Computed values

According to r2SCAN meta-GGA, a (110) slab of wolframite NiWO4 (3.5 Å film) (remark: not the ground state) has a magnetic moment of 0.3 Bohr magnetons per atom.
According to DFT (PBEsol), the neutral N interstitial in Sr2AuIn7 (#99) (30-atom cell, from the pure elements) has an E_f of 0.6 eV.
At the SG4 level, LaPtPd4 (#65) shows a N(E) within ~0.4 eV of EF of 0.722 states/eV per atom, a G_VRH of 63.43 GPa, a Hill Young's modulus EH of 168.1 GPa, a Hill-averaged Poisson ratio of 0.325, a longitudinal sound velocity vl (polycrystalline) of 4.569 km s⁻¹ and a shear sound speed (polycrystalline) of 2.326 km s⁻¹.
At the HISS level, a thin (11-20)-oriented layer of SrAlSiH (about 8 Å thick, with Cl for the outermost H) shows an ionisation energy of 4.7 eV.
At the r²SCAN+D4 level, a (100) slab of Ag2S3 (#43) (6.0 Å film) shows a surface energy of 0.5 J m-2.
At the r²SCAN+SOC level, PdIn6 (#123) shows a N(E) within ~0.4 eV of EF of 0.430 states/eV per atom.
At the r2SCAN meta-GGA level, In4Ga3AlAs8 (#6) shows a lattice constant a of 5.897 Å, a b of 4.156 Å and a cell parameter along the c axis of 16.64 Å.
According to vdW-DF-C09, the neutral H interstitial in RbO4Br (#62) (48-atom cell, from the pure elements) (remark: doubtful: it includes the strain energy of another functional's geometry) has an E_f of -1.1 eV.
According to TM, a Mo dopant on a Hf site (3-fold site) in Hf5Co2Sb (#69) (1 in 20) has a N(E) within ~0.4 eV of EF of 0.968 states/eV per atom.
At the SOGGA level, Np2TaRh9 (#164) (remark: doubtful: the cell isn't fully relaxed) shows a N(E) within ~0.4 eV of EF of 2.013 states/eV per atom, a maximum atom-resolved spin moment of 0.000 μ_B and an excess enthalpy over a mechanical mixture of Pm-3m NpRh3 and Pm-3m TaRh3 of 8.352 meV atom⁻¹.
According to r²SCAN+rVV10, a (110) slab of V4MnAl (#123) (4.2 Å film) has a surface energy of 2.7 J m-2.
According to HSE06+D3(BJ), HfSeTe (#6) (remark: doubtful) has a calculated band gap Eg of 0.3 eV.
At the r2SCAN meta-GGA level, a C dopant on an O site (next to 4 Ca) in cubic pyrochlore Ca2Nb2O7 (1 in 28) shows an energy of substitution of 9.2 eV.
According to DFT-LDA, Cd2HgSeTe2 (#5) has a calculated max. energy gap near EF of 0.305 eV and a calculated energy gap between occupied and unoccupied states of 0.305 eV.
At the r²SCAN+D3(BJ) level, the neutral As self-interstitial in RbNaPtAs2 (#15) (30-atom cell, from the pure elements) shows an E_f of 1.0 eV.
At the HSE06 hybrid DFT level, Ca2AgO6I (#146) shows a calculated energy gap between occupied and unoccupied states of 2.865 eV.